First-principles data

## (110) Ti<sub>3</sub>Au<sub>5</sub> surface (space group P4/mmm, No. 123), t<sub>film</sub> = 7.2 Å
DFT (r2SCAN) results
surface energy γ: 1.33 J/m^2

## K<sub>4</sub>Cu<sub>2</sub>SbBi (space group Amm2, No. 38)
mBEEF results
calculated maximum gap around the Fermi energy: 1.167 eV
calculated E<sub>LUMO</sub> − E<sub>HOMO</sub>: 1.167 eV

## SnAs (space group P63/mmc), (10-10) surface, 10.3 Å film
PBEsol+D3(BJ) results
remark: doubtful: it includes the strain energy of another functional's geometry
surface energy γ: 0.99 J/m^2

## IrPdZnSn (space group I-4m2, No. 119)
hybrid DFT (HSE06) results
remark: doubtful: it includes the strain energy of another functional's geometry
E<sub>form</sub>: -0.45 eV per atom

## (311) Co<sub>3</sub>Si surface (space group Pm-3m, No. 221), t<sub>film</sub> = 10.4 Å
DFT (r2SCAN) results
WF: 4.62 eV

## BSe (boron monoselenide), C<sub>B</sub> defect in a sheet, 1/32 substitution
hybrid DFT (HSE06) results
remark: doubtful
ionization potential (IP): 3.61 eV

## BaPtAuBiSb (space group P21/m)
WC results
remark: doubtful: it includes the strain energy of another functional's geometry
E<sub>form</sub>: -0.67 eV per atom

## BaCu2HfSe4 (space group I222), (001) surface, 12.7 Å film
r2SCAN+SOC results
remark: doubtful: it includes the strain energy of another functional's geometry
surface energy γ: 0.24 J/m^2